Task: estimate the GGA-PBE result for rhombohedral MoB2.
Answer: DOS near E_F (about ±0.4 eV) 0.292 states/eV per atom

Task: estimate the r²SCAN result for the (010) surface of Zr4CN3 (space group C2/m) (6.4 Å film) (remark: doubtful: it includes the strain energy of another functional's geometry).
Answer: surface energy σ 2.8 J/m2

Q: What does GGA-PBE give for monoclinic Pt2TiAl6 (space group No. 12)?
A: The DOS near E_F (about ±0.4 eV) is 0.604 states/eV per atom.

Task: estimate the r2SCAN+rVV10 result for rhombohedral Zr2Rh2BiSb (space group No. 160).
Answer: theoretical band gap 1.2 eV

Q: What does PET-OMat-S+D3(BJ) (machine-learned potential) give for V_H^{0} in tetragonal LuSH (space group No. 129) (24-atom cell, μ_i = μ_i(pure element))?
A: The E_f is 1.4 eV.

Task: estimate the r²SCAN result for tetragonal Al3PAs2 (space group No. 119).
Answer: a-axis lattice constant 3.967 Å, lattice constant c 16.81 Å, ρ_calc 3.287 g/cc, mean nearest-neighbour (NN) spacing 2.419 Å and min. internuclear distance 2.392 Å

Task: estimate the r²SCAN result for Ge_Si (10-fold site) in monoclinic Ti3NiSi4 (space group No. 6) (Ge doping level: 25%).
Answer: DOS near E_F (about ±0.4 eV) 0.480 states/eV per atom

Task: estimate the GFN1-xTB (tight binding) result for cubic ordered Al0.25Ga0.75P (space group No. 215).
Answer: average volume per atom 22 Å3/atom

Task: estimate the HSE result for a (11-20)-oriented surface of trigonal Pb3S2Se (space group No. 164) (d_slab = 4.2 Å).
Answer: theoretical band gap 2.3 eV

Q: What does r²SCAN give for a (001)-oriented surface of Pt2Mo-type VNi2 (space group No. 71) (d_slab = 15.0 Å)?
A: The DOS near E_F (about ±0.2 eV) is 1.052 states/eV per atom.

Task: estimate the HSE result for monoclinic ordered Ge0.375Si0.625 (space group No. 8).
Answer: theoretical width of the largest electronic gap close to E_F 1.131 eV and theoretical highest occupied to lowest unoccupied eigenvalue gap 1.131 eV

Q: What does DFT-LDA give for a (11-20)-oriented surface of trigonal GeSi3C3Sn (space group No. 156) (d_slab = 6.7 Å)?
A: The surface energy σ is 1.1 J/m2.